[r2SCAN on HSE06 geometries] InGaZnO4 in P2/m, Au on Ga's site, Ga and Zn ordered in rows, charge -1, spin 1/2, about Cs symmetry, nucleus: O with 1 Ga at 1.91 Å, 2 Zn at 2.03 Å and 1 Au at 2.14 Å, 2.14 Å from the atom with the most spin (remark: in a test radical the isotropic part was over 25% off the all-electron value): ¹⁷O hyperfine coupling (A_xx + A_yy + A_zz)/3 = -51.0 MHz, anisotropic ¹⁷O hyperfine coupling constant b (A∥ = a + 2b) = -18.6 MHz
[optB88-vdW//rev-vdW-DF2] H2O adsorbed on Rh(111) precovered with 1.9 (MeCp) per nm², 1.57 nm² cell (remark: the same calculation in rev-vdW-DF2 missed its lab check on clean surfaces): adsorption energy E_ads (negative = bound) = -0.46 eV
[ωB97X-D3(BJ)] gas-phase Ni(acac)2 + NH2 -> Ni(CH3C(O)CHC(CH2)O)(acac) + NH3, acac: acetylacetonate (remark: a ground state's spin is unsure): ΔS_rxn at 298 K and 1 bar = -2.4 J/(mol K), zero-point energy difference (products minus reactants) = 5.1 kJ mol⁻¹
[r2SCAN] AlAs, complex formed by O incorporated on the As sublattice and Be incorporated on the Al sublattice, charge 0, C3v symmetry, atom: the defect's O, with 3 Al as neighbours: highest local vibrational mode (LVM) frequency with only this atom allowed to move = 421 cm⁻¹, Einstein-oscillator wavenumber ν̃_E for one atom vibrating along its second-stiffest axis in an otherwise rigid lattice = 421 cm⁻¹, Einstein wavenumber along the softest principal axis (all other atoms fixed) = 314 cm⁻¹
[PBEsol on HSE06 geometries] alpha-quartz SiO2 in P3221, Sn on Si's site next to Zr on Si's site, charge +1, spin 1/2, about C1 symmetry, nucleus: Si with 4 O at 1.60 to 1.61 Å, 3.38 Å from the atom with the most spin (remark: the isotropic part lacks core polarization): ²⁹Si isotropic hyperfine coupling constant = 2.03 MHz, silicon-29 dipolar hyperfine coupling constant (A∥ − A_iso)/2 = -0.34 MHz
[r2SCAN] A-La2O3, Cr incorporated on the La sublattice, total magnetic moment 5 μB for q = -2 and 4 μB for q = -3 (remark: one charge is never the lowest (negative U); the spin is unsure; it has rearranged away from the named sites; one vibration describes it poorly; the host also self-traps holes; such values missed their lab check): emission bandwidth at 0 K for hole capture by a center of charge -3 = 0.35 eV
[RPBE//rev-vdW-DF2] Hf–I bond cleavage HfI* → Hf* + I* on the Hf/N-terminated (100) face of HfN (remark: this method puts whole depositions too far uphill): energy of reaction with all species adsorbed separately = 0.43 eV
[r2SCAN+rVV10//rev-vdW-DF2] AlH(CH3)2* dissociation to Al(CH3)2* + H* over I-precovered (6.8 nm⁻²), Al-terminated θ-CuAl2(001), 1.46 nm² surface supercell (remark: the same calculation in rev-vdW-DF2 missed its lab check on clean surfaces' barriers; the surface itself rearranges; the layer rearranges into a higher form than its reference, and a lower one may exist; any barrier to entering the layer is left out): transition-state energy relative to the gas-phase reactant = -0.30 eV